First-principles data

r2SCAN+U+rVV10 gives the (010) face of monoclinic cupric oxide (P21/c) a vacuum work function of 5.93 eV. In the lab, CuO (C2/c) shows a work function of 5.34 eV (photoelectric threshold of semiconductor, surface possibly not fully clean). DFT (r2SCAN) predicts that the (001) face of tetragonal Pd2Cu8Be9Pb (P4/nmm) has a vacuum work function of 4.16 eV. DFT (r2SCAN) gives the (20-3) face of monoclinic Ta17C9N10 (C2/m) a vacuum work function of 3.68 eV. DFT (r2SCAN) predicts that the (001) face of tetragonal TiCuAg2 (P4/nmm) has a vacuum work function of 4.16 eV. r2SCAN+rVV10 gives the (102) surface of Mg2RhCuSb2 (I-42d) a vacuum work function of 4.31 eV. DFT (r2SCAN) predicts that the (100) face of monoclinic Ir5Si4 (P21/m) has a vacuum work function of 5.09 eV. r2SCAN+rVV10 predicts that the (10-10) surface of Sc4SiN3 (P63/mmc) has a vacuum work function of 2.83 eV. DFT (r2SCAN) predicts that the (110) face of tetragonal Ti4Os5Ge (P4/m) has a vacuum work function of 4.08 eV. DFT (r2SCAN) gives the (31-2) surface of Sc4ZrN4 (C2/m) a vacuum work function of 2.48 eV. DFT (r2SCAN) predicts that the (10-14) surface of Y2RuIr3 (R-3m) has a vacuum work function of 3.94 eV. DFT (r2SCAN) gives the (11-20) face of hexagonal Zr5Al3C (P63/mcm) a vacuum work function of 4.42 eV. r2SCAN+rVV10 predicts that the (11-26) face of rhombohedral LaCu3 (R-3m) has a vacuum work function of 3.15 eV. DFT (r2SCAN) predicts that the (101) face of triclinic MoAs2Se (P-1) has a vacuum work function of 4.68 eV. r2SCAN+D4 gives the (001) face of tetragonal Ta4SbSe2 (I4/mmm) a vacuum work function of 4.02 eV. DFT (r2SCAN) predicts that the (11-26) face of rhombohedral V5B12 (R-3m) has a vacuum work function of 4.72 eV. r2SCAN+rVV10 predicts that the (10-3) face of monoclinic Ra6AgS5 (P21/m) has a vacuum work function of 2.07 eV. DFT (r2SCAN) predicts that the (111) surface of L12 Pd3Sn (Pm-3m) has a vacuum work function of 4.68 eV. DFT (r2SCAN) gives the (107) face of tetragonal YNi3P3 (I4/mmm) (spin polarisation off) a vacuum work function of 4.18 eV. r2SCAN+rVV10 predicts that the (131) face of orthorhombic Ba3Bi2O (Cmcm) has a vacuum work function of 2.64 eV. r2SCAN+rVV10 predicts that the (107) face of tetragonal La2Ru (I4/mmm) has a vacuum work function of 2.52 eV. DFT (r2SCAN) gives the (01-12) face of trigonal Ni2In3 (P-3m1) (spin polarisation off) a vacuum work function of 4.56 eV. DFT (r2SCAN) predicts that the (102) face of tetragonal Mn3Co4Al (I4/mmm) has a vacuum work function of 4.01 eV. DFT (r2SCAN) predicts that the (0001) face of hexagonal Ti9Ga4B12 (P-6m2) has a vacuum work function of 4.39 eV. r2SCAN+rVV10 gives the (111) face of monoclinic Zr8C2N (C2/m) a vacuum work function of 3.39 eV.